| Formula | Space group | Functional | R(450 nm) [%] | R(550 nm) [%] | R(633 nm) [%] | R(650 nm) [%] |
|---|---|---|---|---|---|---|
| In-Al compound In7Al | Fm-3m, cubic | r²SCAN | 92 | 92 | 91 | 91 |
| Rh-Pd-Cu-Zn compound RhPdCuZn | F-43m, cubic | r²SCAN | 57 | 56 | 58 | 59 |
| Sc-Ir-Pt-Al compound ScIrPtAl | F-43m, cubic | r²SCAN | 30 | 46 | 55 | 55 |
| Sc6AsSe3S2 | C2/m, monoclinic | r²SCAN | 18 | 22 | 46 | 49 |
| GaGe2Si | I-42d, tetragonal | r²SCAN | 30 | 19 | 22 | 27 |
| Y3Mg3CuAgGa | P-6, hexagonal | r²SCAN | 58 | 65 | 63 | 63 |
| nickel gallium silicide (Ni5Ga2Si) | I4/mmm, tetragonal | r²SCAN | 48 | 57 | 62 | 63 |
| calcium nickel gallium germanide (CaNiGa3Ge) | I4mm, tetragonal | r²SCAN | 61 | 65 | 60 | 59 |
| barium calcium silicide (BaCa4Si3) | P4/mmm, tetragonal | r²SCAN | 45 | 39 | 35 | 35 |
| Sc-Ni-Au compound ScNiAu2 | I-4m2, tetragonal | r²SCAN | 51 | 56 | 57 | 57 |
| V-Be compound VBe12 | I4/mmm, tetragonal | r²SCAN | 48 | 45 | 49 | 50 |
| Sc-Pt-Bi compound Sc2Pt2Bi | P4/mbm, tetragonal | r²SCAN | 53 | 60 | 66 | 67 |
| shandite-type Pd3Tl2S2 | - | r²SCAN | 39 | 36 | 46 | 47 |
| Cu10Ge3 | P63/m | r²SCAN | 55 | 64 | 69 | 69 |
| scandium titanium phosphide (ScTiP2) | R-3m, rhombohedral | r²SCAN | 42 | 41 | 43 | 42 |
| MgAg6Al2 | P42/mnm | r²SCAN | 66 | 68 | 67 | 67 |